r2SCAN predicts that Ti5Rh4Cu (space group P4/mmm) has an electronic density of states at the Fermi level N(EF) of 0.98 per eV per atom.
r2SCAN gives Pt4Cu2In2B (space group I4/mmm, no. 139) an average Bader volume of Pt of 18.7 Å^3, an average Bader volume of Cu of 11.6 Å^3, an average Bader volume of In of 14.6 Å^3 and an average Bader volume of B of 5.9 Å^3.